Calculated properties

[r2SCAN+rVV10] FrS2V (space group C2/c, No. 15): electron effective mass along [001] = 0.59 m_e
[GW (G0W0@HSE06)] O6ScV2 (space group Cm, No. 8): calculated band gap = 2.3 eV